Computed values

| Compound | Symmetry | Case | Theory | Remark | Substitution energy [eV] |
|---|---|---|---|---|---|
| ordered Ga1.5Al0.5O3 | R3 | point defect Cd_Al, 1-in-4 replacement | MACE-MPA-0 (machine-learned potential) | - | 6.8 |
| SnSi5 | I-4m2 | Bi substituting for Sn, 1 in 5 | GGA-PBEsol | - | 1.0 |
| Li2Mg3As2S | P4/mmm | point defect Br_S, 1-in-4 replacement | GGA-PBE | doubtful | 0.6 |
| ordered Ga0.6Al0.4As | R3m | point defect P_As (site 1 of 5), 1-in-20 replacement | GGA-PBEsol | - | -0.2 |
| ordered Nb0.5Ta0.5SSe | P3m1 | point defect As_S (next to 3 Ta), 1-in-8 replacement | vdW-DF2 | doubtful: it includes the strain energy of another functional's geometry | 2.2 |
| Pt2Ge | P31m | Sb substituting for Ge (site 2 of 2), 1 in 9 | GGA-PBEsol | doubtful: it includes the strain energy of another functional's geometry | 0.9 |
| wurtzite zinc sulphide | P63mc | point defect Br_S, 1-in-18 replacement | GGA-PBEsol | - | 2.1 |
| Pb2CuTeO6 | I4/m | point defect F_O (1-fold site), 1-in-30 replacement | SevenNet-l3i5 (machine-learned potential) | - | -1.9 |